Relaxed structures from a DFT study of Co on Al's site at the threading edge (a-type) dislocation in AlN (P63mc)

They can include metastable forms and reference structures, such as a clean host or a free molecule. Learned potentials proposed many of the starting structures, and made any amorphous part.

The defect in the perfect supercell (Al335CoN336, charge -2, net moment 2 μB), relaxed in r2SCAN:
672
Lattice="17.088 -18.8346 0 20.1949 18.8346 0 0 0 9.9566" pbc="T T T"
N 15.526 -14.334 1.875
N 18.649 -14.334 1.875
N 21.756 -14.345 1.877
N 10.868 -11.656 1.883
N 17.088 -11.651 1.876
N 23.308 -11.655 1.884
N 13.972 -11.648 1.881
N 20.204 -11.648 1.882
N 9.318 -8.967 1.886
N 12.423 -8.963 1.885
N 15.533 -8.964 1.884
N 18.643 -8.964 1.884
N 21.753 -8.963 1.886
N 24.858 -8.966 1.887
N 7.767 -6.279 1.885
N 10.872 -6.276 1.886
N 13.98 -6.275 1.887
N 17.088 -6.276 1.887
N 20.196 -6.275 1.887
N 23.304 -6.275 1.888
N 26.409 -6.277 1.887
N 29.515 -6.28 1.886
N 6.215 -3.59 1.883
N 9.321 -3.587 1.886
N 12.428 -3.587 1.887
N 15.535 -3.587 1.888
N 18.642 -3.587 1.889
N 21.748 -3.587 1.889
N 24.855 -3.587 1.888
N 27.961 -3.588 1.886
N 31.067 -3.591 1.883
N 1.561 -0.912 1.876
N 4.666 -0.9 1.874
N 7.771 -0.897 1.883
N 10.876 -0.897 1.887
N 13.982 -0.897 1.889
N 17.088 -0.897 1.889
N 20.194 -0.897 1.889
N 23.301 -0.897 1.889
N 26.406 -0.897 1.887
N 29.512 -0.898 1.883
N 32.617 -0.9 1.874
N 35.722 -0.912 1.875
N 3.122 1.794 1.873
N 6.227 1.797 1.881
N 9.328 1.795 1.885
N 12.431 1.794 1.888
N 15.536 1.793 1.889
N 18.641 1.792 1.89
N 21.747 1.793 1.889
N 24.851 1.793 1.888
N 27.955 1.794 1.885
N 31.056 1.796 1.881
N 34.161 1.794 1.873
N 7.774 4.488 1.884
N 10.878 4.485 1.887
N 13.983 4.483 1.889
N 17.088 4.482 1.889
N 20.194 4.482 1.889
N 23.299 4.483 1.888
N 26.404 4.484 1.887
N 29.509 4.487 1.883
N 32.614 4.489 1.876
N 9.325 7.177 1.887
N 12.429 7.174 1.888
N 15.535 7.172 1.889
N 18.641 7.171 1.888
N 21.747 7.171 1.888
N 24.853 7.173 1.887
N 27.958 7.175 1.886
N 10.876 9.866 1.888
N 13.981 9.862 1.887
N 17.087 9.86 1.887
N 20.194 9.859 1.886
N 23.301 9.861 1.886
N 26.407 9.863 1.886
N 15.532 12.549 1.885
N 18.64 12.547 1.883
N 21.748 12.548 1.883
N 24.856 12.549 1.884
N 17.084 15.233 1.881
N 20.194 15.236 1.875
N 23.305 15.233 1.881
N 17.089 -17.038 2.093
Al 1.536 0.904 2.446
Al 35.747 0.905 2.444
Al 13.993 -15.254 2.453
Al 17.087 -15.262 2.451
Al 20.182 -15.254 2.454
Al 12.43 -12.56 2.468
Al 15.534 -12.561 2.461
Al 18.641 -12.561 2.461
Al 21.745 -12.56 2.469
Al 10.874 -9.867 2.474
Al 13.979 -9.867 2.473
Al 17.087 -9.872 2.47
Al 20.195 -9.867 2.473
Al 23.301 -9.867 2.474
Al 26.409 -9.866 2.476
Al 9.319 -7.175 2.475
Al 12.425 -7.175 2.475
Al 15.534 -7.179 2.475
Al 18.641 -7.179 2.475
Al 21.749 -7.176 2.476
Al 24.856 -7.175 2.477
Al 27.964 -7.174 2.476
Al 4.657 -4.484 2.472
Al 7.763 -4.482 2.474
Al 10.871 -4.484 2.476
Al 13.979 -4.486 2.477
Al 17.087 -4.487 2.477
Al 20.195 -4.486 2.478
Al 23.303 -4.484 2.478
Al 26.412 -4.483 2.477
Al 29.52 -4.482 2.474
Al 3.101 -1.791 2.458
Al 6.205 -1.79 2.468
Al 9.315 -1.792 2.474
Al 12.425 -1.794 2.477
Al 15.533 -1.795 2.478
Al 18.641 -1.796 2.478
Al 21.749 -1.795 2.478
Al 24.858 -1.793 2.477
Al 27.967 -1.792 2.474
Al 31.077 -1.79 2.468
Al 34.182 -1.791 2.457
Al 4.653 0.899 2.459
Al 7.764 0.898 2.472
Al 10.872 0.897 2.476
Al 13.98 0.896 2.478
Al 17.087 0.896 2.479
Al 20.195 0.896 2.479
Al 23.302 0.896 2.478
Al 26.41 0.897 2.476
Al 29.519 0.898 2.472
Al 32.629 0.899 2.458
Al 6.208 3.587 2.469
Al 9.318 3.587 2.474
Al 12.426 3.587 2.477
Al 15.534 3.587 2.478
Al 18.641 3.587 2.479
Al 21.749 3.587 2.478
Al 24.856 3.587 2.477
Al 27.965 3.587 2.474
Al 31.075 3.587 2.468
Al 7.765 6.277 2.474
Al 10.873 6.277 2.477
Al 13.98 6.278 2.478
Al 17.088 6.278 2.478
Al 20.195 6.278 2.478
Al 23.302 6.278 2.477
Al 26.41 6.278 2.476
Al 29.517 6.277 2.473
Al 12.428 8.969 2.477
Al 15.535 8.969 2.477
Al 18.642 8.969 2.476
Al 21.748 8.969 2.476
Al 24.855 8.969 2.476
Al 27.962 8.968 2.475
Al 13.982 11.66 2.476
Al 17.089 11.661 2.474
Al 20.195 11.661 2.473
Al 23.3 11.661 2.474
Al 26.407 11.659 2.475
Al 15.538 14.351 2.472
Al 18.644 14.354 2.467
Al 21.746 14.354 2.467
Al 20.195 17.054 2.453
N 13.973 -15.242 4.352
N 17.088 -15.209 4.373
N 20.202 -15.242 4.353
N 12.422 -12.552 4.368
N 21.753 -12.551 4.369
N 15.529 -12.54 4.361
N 18.646 -12.54 4.362
N 10.871 -9.863 4.373
N 13.977 -9.858 4.372
N 17.088 -9.859 4.371
N 20.199 -9.857 4.373
N 23.305 -9.862 4.374
N 26.411 -9.865 4.376
N 9.319 -7.174 4.375
N 12.426 -7.171 4.375
N 15.534 -7.171 4.375
N 18.642 -7.171 4.375
N 21.75 -7.171 4.376
N 24.857 -7.173 4.377
N 27.962 -7.176 4.376
N 4.664 -4.492 4.371
N 7.768 -4.486 4.374
N 10.874 -4.483 4.376
N 13.981 -4.483 4.377
N 17.088 -4.483 4.377
N 20.195 -4.483 4.378
N 23.302 -4.483 4.377
N 26.408 -4.484 4.377
N 29.514 -4.486 4.374
N 3.118 -1.806 4.359
N 6.217 -1.796 4.37
N 9.323 -1.794 4.374
N 12.429 -1.793 4.377
N 15.535 -1.794 4.378
N 18.641 -1.793 4.378
N 21.748 -1.794 4.378
N 24.854 -1.794 4.377
N 27.96 -1.795 4.375
N 31.065 -1.797 4.37
N 34.164 -1.807 4.358
N 1.585 0.879 4.37
N 4.676 0.894 4.359
N 7.775 0.897 4.372
N 10.878 0.897 4.376
N 13.983 0.896 4.378
N 17.088 0.896 4.379
N 20.194 0.896 4.379
N 23.3 0.896 4.378
N 26.404 0.896 4.376
N 29.507 0.896 4.372
N 32.607 0.893 4.359
N 35.698 0.879 4.369
N 6.22 3.59 4.369
N 9.325 3.588 4.374
N 12.43 3.587 4.377
N 15.535 3.586 4.378
N 18.641 3.586 4.379
N 21.747 3.586 4.378
N 24.852 3.586 4.377
N 27.958 3.588 4.374
N 31.063 3.589 4.368
N 7.771 6.281 4.374
N 10.876 6.278 4.376
N 13.982 6.276 4.378
N 17.088 6.275 4.378
N 20.194 6.275 4.378
N 23.3 6.276 4.377
N 26.406 6.277 4.376
N 29.512 6.28 4.373
N 12.428 8.967 4.377
N 15.534 8.965 4.377
N 18.641 8.964 4.376
N 21.748 8.965 4.376
N 24.854 8.966 4.376
N 27.96 8.968 4.375
N 13.979 11.655 4.375
N 17.086 11.654 4.374
N 20.194 11.653 4.373
N 23.302 11.654 4.373
N 26.409 11.656 4.375
N 15.53 14.342 4.372
N 18.639 14.342 4.367
N 21.749 14.342 4.367
N 20.195 17.03 4.351
Al 17.088 -17.042 4.886
Al 15.535 -14.349 4.948
Al 18.64 -14.349 4.948
Al 1.554 -0.897 4.944
Al 35.729 -0.897 4.944
Al 3.105 1.792 4.947
Al 34.177 1.792 4.945
Al 21.74 -14.354 4.955
Al 10.877 -11.662 4.961
Al 13.983 -11.662 4.959
Al 17.087 -11.667 4.958
Al 20.192 -11.662 4.959
Al 23.299 -11.662 4.962
Al 9.321 -8.969 4.964
Al 12.427 -8.97 4.963
Al 15.535 -8.973 4.962
Al 18.64 -8.973 4.962
Al 21.748 -8.97 4.964
Al 24.855 -8.97 4.965
Al 7.765 -6.277 4.964
Al 10.872 -6.278 4.965
Al 13.98 -6.28 4.965
Al 17.087 -6.282 4.965
Al 20.194 -6.281 4.966
Al 23.303 -6.279 4.966
Al 26.41 -6.278 4.966
Al 29.518 -6.276 4.965
Al 6.209 -3.584 4.961
Al 9.316 -3.586 4.964
Al 12.425 -3.588 4.966
Al 15.533 -3.59 4.966
Al 18.641 -3.59 4.967
Al 21.749 -3.589 4.967
Al 24.857 -3.587 4.966
Al 27.966 -3.586 4.965
Al 31.074 -3.584 4.962
Al 4.651 -0.893 4.957
Al 7.761 -0.896 4.962
Al 10.87 -0.897 4.965
Al 13.979 -0.898 4.967
Al 17.087 -0.899 4.968
Al 20.195 -0.898 4.968
Al 23.303 -0.898 4.967
Al 26.412 -0.897 4.965
Al 29.522 -0.895 4.962
Al 32.631 -0.893 4.957
Al 6.208 1.793 4.958
Al 9.318 1.793 4.964
Al 12.426 1.793 4.966
Al 15.534 1.792 4.968
Al 18.641 1.793 4.968
Al 21.749 1.793 4.968
Al 24.857 1.793 4.966
Al 27.965 1.793 4.963
Al 31.074 1.793 4.958
Al 7.763 4.483 4.962
Al 10.872 4.484 4.965
Al 13.98 4.484 4.967
Al 17.087 4.484 4.968
Al 20.195 4.484 4.968
Al 23.303 4.484 4.967
Al 26.411 4.484 4.965
Al 29.52 4.483 4.961
Al 32.63 4.48 4.954
Al 9.319 7.174 4.965
Al 12.427 7.175 4.966
Al 15.534 7.175 4.967
Al 18.641 7.175 4.967
Al 21.748 7.175 4.966
Al 24.856 7.175 4.965
Al 27.964 7.174 4.964
Al 10.874 9.866 4.966
Al 13.981 9.866 4.966
Al 17.088 9.867 4.965
Al 20.195 9.867 4.965
Al 23.301 9.867 4.965
Al 26.409 9.866 4.965
Al 15.536 12.558 4.963
Al 18.642 12.56 4.961
Al 21.747 12.56 4.961
Al 24.854 12.558 4.963
Al 17.09 15.251 4.958
Al 20.195 15.255 4.953
Al 23.3 15.251 4.958
N 17.088 -17.04 6.809
N 15.516 -14.339 6.834
N 18.66 -14.339 6.835
N 1.551 -0.919 6.829
N 35.731 -0.92 6.827
N 3.125 1.805 6.832
N 34.157 1.806 6.83
N 21.758 -14.344 6.854
N 10.869 -11.655 6.861
N 13.975 -11.652 6.857
N 17.088 -11.658 6.858
N 20.2 -11.652 6.857
N 23.307 -11.655 6.861
N 9.318 -8.967 6.864
N 12.424 -8.964 6.863
N 15.534 -8.965 6.862
N 18.642 -8.965 6.862
N 21.752 -8.964 6.863
N 24.858 -8.966 6.865
N 7.766 -6.278 6.864
N 10.873 -6.276 6.864
N 13.98 -6.276 6.865
N 17.088 -6.276 6.865
N 20.195 -6.276 6.865
N 23.303 -6.276 6.866
N 26.41 -6.277 6.866
N 29.515 -6.279 6.865
N 6.214 -3.589 6.861
N 9.321 -3.587 6.864
N 12.428 -3.587 6.866
N 15.535 -3.587 6.867
N 18.641 -3.587 6.867
N 21.748 -3.587 6.867
N 24.855 -3.587 6.866
N 27.961 -3.588 6.864
N 31.068 -3.589 6.861
N 4.659 -0.897 6.857
N 7.769 -0.897 6.861
N 10.875 -0.897 6.865
N 13.982 -0.897 6.867
N 17.088 -0.897 6.868
N 20.194 -0.897 6.868
N 23.301 -0.897 6.867
N 26.407 -0.897 6.865
N 29.514 -0.898 6.862
N 32.623 -0.897 6.857
N 6.222 1.795 6.856
N 9.326 1.794 6.863
N 12.431 1.793 6.866
N 15.536 1.793 6.868
N 18.641 1.792 6.868
N 21.747 1.792 6.867
N 24.852 1.793 6.866
N 27.957 1.794 6.863
N 31.061 1.795 6.856
N 7.774 4.487 6.861
N 10.878 4.485 6.865
N 13.983 4.483 6.867
N 17.088 4.482 6.868
N 20.194 4.482 6.867
N 23.299 4.482 6.867
N 26.405 4.484 6.865
N 29.509 4.486 6.861
N 32.612 4.491 6.853
N 9.324 7.177 6.864
N 12.429 7.174 6.866
N 15.535 7.172 6.867
N 18.641 7.171 6.867
N 21.747 7.172 6.866
N 24.853 7.173 6.865
N 27.958 7.175 6.864
N 10.876 9.866 6.866
N 13.981 9.863 6.865
N 17.087 9.86 6.865
N 20.194 9.86 6.864
N 23.301 9.861 6.864
N 26.407 9.864 6.864
N 18.64 12.548 6.86
N 21.749 12.548 6.86
N 15.533 12.551 6.863
N 24.856 12.551 6.862
N 17.085 15.239 6.856
N 20.195 15.232 6.851
N 23.304 15.239 6.856
Al 13.987 -15.252 7.441
Al 17.087 -15.252 7.439
Al 20.188 -15.252 7.442
Al 12.43 -12.56 7.448
Al 21.745 -12.56 7.448
Al 1.548 0.896 7.442
Al 35.733 0.896 7.441
Al 6.208 3.586 7.448
Al 31.074 3.586 7.447
Al 18.643 14.354 7.447
Al 21.746 14.354 7.447
Al 20.194 17.047 7.439
Al 15.534 -12.57 7.454
Al 18.641 -12.57 7.454
Al 10.874 -9.867 7.452
Al 13.98 -9.87 7.451
Al 17.087 -9.876 7.452
Al 20.194 -9.87 7.452
Al 23.301 -9.867 7.453
Al 26.409 -9.866 7.454
Al 9.318 -7.174 7.453
Al 12.426 -7.176 7.454
Al 15.534 -7.18 7.454
Al 18.641 -7.18 7.454
Al 21.749 -7.176 7.454
Al 24.856 -7.175 7.455
Al 27.964 -7.174 7.455
Al 4.655 -4.481 7.451
Al 7.762 -4.482 7.453
Al 10.87 -4.484 7.454
Al 13.979 -4.486 7.455
Al 17.087 -4.487 7.456
Al 20.195 -4.487 7.456
Al 23.303 -4.485 7.456
Al 26.412 -4.483 7.455
Al 29.521 -4.481 7.453
Al 3.091 -1.786 7.457
Al 6.202 -1.789 7.451
Al 9.314 -1.792 7.453
Al 12.424 -1.794 7.455
Al 15.533 -1.796 7.456
Al 18.641 -1.796 7.457
Al 21.749 -1.795 7.457
Al 24.858 -1.793 7.456
Al 27.968 -1.792 7.454
Al 31.081 -1.788 7.451
Al 34.192 -1.786 7.456
Al 4.646 0.904 7.453
Al 7.761 0.899 7.451
Al 10.871 0.897 7.454
Al 13.98 0.896 7.456
Al 17.087 0.895 7.457
Al 20.195 0.896 7.457
Al 23.303 0.896 7.456
Al 26.411 0.897 7.454
Al 29.521 0.899 7.451
Al 32.636 0.904 7.454
Al 9.318 3.587 7.453
Al 12.426 3.587 7.455
Al 15.534 3.587 7.457
Al 18.641 3.587 7.457
Al 21.749 3.587 7.457
Al 24.856 3.587 7.455
Al 27.965 3.587 7.452
Al 7.765 6.277 7.452
Al 10.873 6.277 7.455
Al 13.98 6.278 7.456
Al 17.088 6.278 7.456
Al 20.195 6.278 7.456
Al 23.302 6.278 7.455
Al 26.41 6.278 7.454
Al 29.518 6.277 7.451
Al 12.428 8.969 7.455
Al 15.535 8.969 7.455
Al 18.641 8.969 7.454
Al 21.748 8.969 7.454
Al 24.855 8.969 7.454
Al 27.962 8.968 7.453
Al 13.983 11.66 7.454
Al 17.089 11.661 7.452
Al 20.195 11.661 7.451
Al 23.3 11.661 7.452
Al 26.407 11.66 7.453
Al 15.54 14.353 7.451
N 13.965 -15.236 9.337
N 20.209 -15.237 9.338
N 17.088 -15.072 9.272
N 12.416 -12.548 9.347
N 15.512 -12.526 9.348
N 18.664 -12.525 9.347
N 21.759 -12.548 9.348
N 17.088 -9.859 9.35
N 4.666 -4.498 9.35
N 3.116 -1.828 9.349
N 6.217 -1.796 9.349
N 31.065 -1.797 9.349
N 34.166 -1.829 9.349
N 1.711 0.807 9.264
N 35.568 0.804 9.261
N 4.697 0.902 9.347
N 7.782 0.898 9.35
N 29.5 0.897 9.35
N 32.586 0.903 9.347
N 6.226 3.594 9.347
N 31.056 3.593 9.347
N 15.528 14.336 9.35
N 18.64 14.334 9.346
N 21.749 14.334 9.346
N 20.195 17.018 9.332
N 10.869 -9.861 9.352
N 13.973 -9.852 9.35
N 20.203 -9.851 9.351
N 23.307 -9.86 9.353
N 26.412 -9.864 9.354
N 9.319 -7.174 9.353
N 12.424 -7.169 9.353
N 15.534 -7.171 9.353
N 18.642 -7.171 9.354
N 21.752 -7.168 9.354
N 24.857 -7.172 9.355
N 27.963 -7.175 9.355
N 7.768 -4.485 9.352
N 10.873 -4.482 9.354
N 13.981 -4.482 9.355
N 17.088 -4.483 9.355
N 20.195 -4.482 9.356
N 23.303 -4.482 9.356
N 26.409 -4.484 9.355
N 29.514 -4.486 9.353
N 9.323 -1.793 9.353
N 12.429 -1.793 9.355
N 15.535 -1.794 9.356
N 18.641 -1.793 9.357
N 21.748 -1.793 9.357
N 24.854 -1.793 9.355
N 27.96 -1.794 9.353
N 10.88 0.897 9.354
N 13.984 0.896 9.356
N 17.088 0.896 9.357
N 20.194 0.896 9.357
N 23.299 0.896 9.356
N 26.402 0.896 9.354
N 9.327 3.589 9.353
N 12.431 3.587 9.355
N 15.535 3.586 9.357
N 18.641 3.585 9.357
N 21.747 3.586 9.357
N 24.851 3.586 9.355
N 27.955 3.588 9.352
N 7.774 6.282 9.352
N 10.877 6.278 9.354
N 13.982 6.276 9.356
N 17.088 6.275 9.356
N 20.194 6.275 9.356
N 23.3 6.275 9.355
N 26.405 6.277 9.354
N 29.509 6.281 9.351
N 12.428 8.967 9.355
N 15.534 8.964 9.355
N 18.64 8.963 9.354
N 21.748 8.963 9.354
N 24.854 8.965 9.354
N 27.96 8.969 9.353
N 20.194 11.649 9.351
N 13.978 11.653 9.354
N 17.086 11.651 9.352
N 23.302 11.651 9.352
N 26.41 11.654 9.352
Co 17.088 -17.007 9.925
Al 15.548 -14.361 9.926
Al 18.628 -14.357 9.926
Al 21.743 -14.353 9.933
Al 10.873 -11.66 9.939
Al 13.975 -11.656 9.938
Al 17.087 -11.675 9.929
Al 20.2 -11.656 9.938
Al 23.302 -11.661 9.94
Al 9.319 -8.968 9.942
Al 12.425 -8.967 9.941
Al 15.534 -8.974 9.939
Al 18.641 -8.975 9.939
Al 21.75 -8.967 9.942
Al 24.856 -8.969 9.943
Al 7.764 -6.277 9.942
Al 10.871 -6.277 9.943
Al 13.98 -6.28 9.943
Al 17.087 -6.282 9.943
Al 20.195 -6.281 9.944
Al 23.303 -6.277 9.944
Al 26.411 -6.277 9.944
Al 29.518 -6.276 9.943
Al 6.207 -3.584 9.938
Al 9.316 -3.586 9.942
Al 12.425 -3.588 9.944
Al 15.533 -3.59 9.945
Al 18.641 -3.59 9.945
Al 21.749 -3.589 9.945
Al 24.858 -3.587 9.944
Al 27.967 -3.586 9.942
Al 31.076 -3.584 9.939
Al 1.536 -0.866 9.926
Al 4.641 -0.889 9.927
Al 7.759 -0.894 9.939
Al 10.87 -0.897 9.943
Al 13.979 -0.898 9.945
Al 17.087 -0.899 9.946
Al 20.195 -0.899 9.946
Al 23.303 -0.898 9.945
Al 26.412 -0.896 9.943
Al 29.523 -0.894 9.939
Al 32.642 -0.888 9.927
Al 35.747 -0.866 9.925
Al 3.086 1.785 9.923
Al 6.217 1.796 9.937
Al 9.321 1.794 9.942
Al 12.427 1.793 9.945
Al 15.534 1.792 9.946
Al 18.641 1.792 9.946
Al 21.748 1.793 9.946
Al 24.855 1.793 9.945
Al 27.961 1.794 9.942
Al 31.066 1.796 9.937
Al 34.2 1.786 9.923
Al 7.766 4.485 9.94
Al 10.873 4.484 9.944
Al 13.98 4.484 9.945
Al 17.088 4.483 9.946
Al 20.195 4.483 9.946
Al 23.302 4.484 9.945
Al 26.409 4.484 9.943
Al 29.517 4.485 9.94
Al 32.628 4.481 9.932
Al 9.321 7.175 9.943
Al 12.427 7.175 9.945
Al 15.534 7.174 9.945
Al 18.641 7.174 9.945
Al 21.748 7.174 9.945
Al 24.855 7.174 9.944
Al 27.962 7.175 9.942
Al 10.875 9.866 9.944
Al 13.981 9.865 9.944
Al 17.088 9.865 9.943
Al 20.195 9.865 9.943
Al 23.301 9.865 9.943
Al 26.408 9.865 9.943
Al 15.535 12.555 9.941
Al 18.643 12.556 9.939
Al 21.747 12.556 9.939
Al 24.855 12.555 9.941
Al 17.09 15.243 9.936
Al 23.3 15.243 9.936
Al 20.195 15.253 9.93
